When the initial uptake of MoO2Cl2 after the inhibitor butanal (100 Pa; a full layer wherever it stays) on clean molybdenum (110) versus OH-terminated amorphous TiO2 (4.1 OH/nm²) (p_precursor = 10 Pa) is calculated with transition-state theory on optB88-vdW//r²SCAN+rVV10 (no better than guessing on published processes) (remark: r2SCAN+rVV10 missed its lab check on sticking probabilities; first steps on ideal surfaces, not a film's selectivity; one patch of a glass that a learned potential made; this approach missed its lab check on selectivity; uptake on Mo(110) is rough; uptake on TiO2 is rough), the lg of the substrate-to-substrate uptake rate ratio, Mo(110) divided by TiO2, T = 250 °C is -11.6 and the lg of the substrate-to-substrate uptake rate ratio, Mo(110) divided by TiO2, T = 400 °C is -10.2.